binary-encounter-Bethe (BEB) theory on G0W0 levels//ωB97X-D3(BJ) gives gaseous Zn(OEt) (name: ethoxozinc) (remark: not checked against measurements) a k_ion (Maxwellian electrons, kBT = 2 eV) of 3.9e-16 m³/s, a k_ion (Maxwellian electrons, kBT = 3 eV) of 2.7e-15 m³/s, a k_ion (Maxwellian electrons, kBT = 5 eV) of 1.5e-14 m³/s and a k_ion (Maxwellian electrons, kBT = 10 eV) of 7.5e-14 m³/s. r²SCAN on HSE06 geometries predicts that a pair made of calcium on the hafnium site and tantalum on the hafnium site in baddeleyite-type HfO2 (charge 0, spin 1/2, about C1 symmetry, nucleus: Hf with 7 O at 1.97 to 2.38 Å, 2.11 Å from the atom with the most spin) (remark: this charge is never the stable one) has a spin density integrated over the atom's Voronoi cell of -0.011 electrons. HSE06 on r²SCAN geometries predicts that an O atom (bonded to 3 Ga; 3.20 Å from the defect) at an O vacancy (charge 0; the missing O was bonded to 1 Ga and 2 Zn; nearest metals Ga at 1.5 Å, Zn at 1.6 Å, Zn at 2.5 Å, Ga at 3.2 Å and Ga at 3.5 Å) in amorphous Ga-Zn oxide (Ga:Zn = 5:1) (remark: such values missed their lab check; a learned potential made the glass) has a ¹⁷O QCC (C_Q) of 6.61 MHz. HSE06 predicts that Al on Si's site next to B on Si's site in 3C-SiC (space group F-43m) (in its lowest form at each charge) (remark: not checked against measurements) has a change in defect formation energy at -1.5% volumetric strain under hydrostatic deformation, charge state -1, Fermi level at the VBM of -60 meV, a change in defect formation energy at +1.5% volumetric strain under hydrostatic deformation, charge state -1, Fermi level at the VBM of 53 meV, a change in defect formation energy at -2% biaxial strain in the (001) plane, most favorable orientation, charge state -1, Fermi level at the VBM of -253 meV, a change in defect formation energy at +2% biaxial strain in the (001) plane, most favorable orientation, charge state -1, Fermi level at the VBM of -94 meV, a ΔE_form (-1% strain, uniaxial stress ∥ [110], q = -1, EF at VBM, most stable orientation) of -129 meV and a ΔE_form (+1% strain, uniaxial stress ∥ [110], q = -1, EF at VBM, most stable orientation) of -34 meV. ωB97M-V/SMD//B3LYP-D4 with no outer waters gives [Hf(C6H8N3O2)(OH)3(H2O)](aq) (capped octahedral, singlet, ligand bound by 1 amine N, 1 carboxyl O and 1 ring N, protonated at ring N; ligand, in any protonation state: L-histidinate) a HOMO energy of -8.924 eV, a lowest unoccupied molecular orbital (LUMO) energy (state may be diffuse) of 0.743 eV, a continuum solvation free energy ΔG_solv of -198.1 kJ/mol and a dipole magnitude of 15.34 D. r²SCAN+rVV10 gives the band of the symmetric Al-C stretch of CH3 bonded to Al (3 modes per cell) at the reacting site after the step O-SiMe3* + Al2Me6 → O-Al2Me5* + SiMe4 (earlier: SiMe3(NMe2) binds at O-H and loses NMe2 as HNMe2) on surface-hydroxylated α-Al2O3(0001) with bridge-bonded OH at an areal density of 15.3 nm⁻² (1.4 nm² surface cell) (remark: such values missed their lab check in r2SCAN+rVV10; the product may have lower forms; less sure, as it couples to atoms that were held) an intensity-weighted average harmonic wavenumber of 520 cm⁻¹ and a harmonic band position after H → D exchange of 457 cm⁻¹. ωB97X-D3(BJ) predicts that gaseous Y(iPr-fmd)3⁺ (doublet, cation of: tris(N,N'-diisopropylformamidinato)yttrium) has a shortest centre–ligand Y–N bond distance of 2.281 angstrom, a longest Y–N distance from the central atom to a ligand of 2.517 angstrom, a smallest N–Y–N valence angle of 52 ° and a max. bond angle N-Y-N of 167 °. LAK on r²SCAN geometries gives an O atom (bonded to 3 In and 1 Ga at 1.86 to 2.32 Å) in amorphous oxide with a metal composition of In:Ga:Zn = 2:3:1 (defect-free quenched configuration #8) (remark: such values missed their lab check; a learned potential made the glass) a ¹⁷O QCC (C_Q) of 2.07 MHz. PBEsol on r²SCAN geometries gives one impact of a neutral 35 eV Ar atom on reconstructed bare β-Si3N4(0001) (incident along the normal, aimed at a point 0.1 Å from the highest Si atom, on a line that passes 0.10 Å from Si 0.6 Å below the top and 1.66 Å from N at the top, slab at 0 K, at the moment of the greatest force on the projectile) (remark: not checked against measurements; one trajectory, not a mean) a potential energy change ΔE_pot from the resting slab and far-off projectile of 19.00 eV. RPBE + transition-state theory with a kT/h prefactor gives a regular Si-O bond near the interface of monoclinic HfO2(001) on amorphous SiO2 (0.6 Å into the amorphous SiO2 from interface 2, total charge 0, reaction: Si-O + H2 → Si-H + H-O) (remark: one path at one site in one model; the bonds that change differ from those named; not checked against measurements) a common logarithm of the forward rate coefficient in s⁻¹, with zero-point correction, at 125 °C of -26.0, a common logarithm of the forward rate coefficient in s⁻¹, with zero-point correction, at 400 °C of -9.9, a log10 of the ZPE-corrected reverse rate constant in s⁻¹ at 125 °C of 3.4 and a log10 of the ZPE-corrected reverse rate constant in s⁻¹ at 400 °C of 7.5. transition-state theory on PBEsol with r²SCAN+rVV10's prefactor predicts that a lone Mg adatom at a step of Al(100) whose edge runs along a close-packed row (remark: the same calculation in r2SCAN+rVV10 missed its lab check on barriers; the prefactor is assumed, and may be tenfold off) has a push-out rate per path for descending the step at 25 °C of 68000 s⁻¹, a push-out rate per path for descending the step at 100 °C of 2.8e+06 s⁻¹, a push-out rate per path for descending the step at 250 °C of 1.9e+08 s⁻¹ and a push-out rate per path for descending the step at 400 °C of 2e+09 s⁻¹. r²SCAN+rVV10 on rev-vdW-DF2 geometries predicts that an ordered monolayer of the thiol C11H24OS (R-SH → RS* + H*, R = 11-hydroxyundecyl, H* on a surface anion) on clean rutile TiO2 (110) surface (remark: not checked against measurements; sensitive to the slab's thickness; a small difference, which magnifies errors; at one density or more, protons moved, so the layer isn't quite the equation's product) has a grafting energy per additional molecule between grafting densities of 2.61 and 3.49 nm⁻² (negative = favourable) of -2.1 eV.